O-modified Ge(100) (1.6 O atoms/nm² added to the clean p(2×2) buckled-dimer surface), recoil ejection of GeO from the surface, whole GeO group kicked away from the surface along its normal, ligands shared with neighbours included, 3 Ge-Ge, 1 Ge-O and 1 O-Ge surface bonds, Ge 0.82 Å below the topmost atom, 1.28 nm² slab cell at 0 K, single trajectory, 6.565 eV recoil; r2SCAN molecular dynamics; kinetic energy of the GeO along the normal (at 180.13 fs): 0.41 eV; kinetic energy of the GeO along the normal (at 237.76 fs): 0.30 eV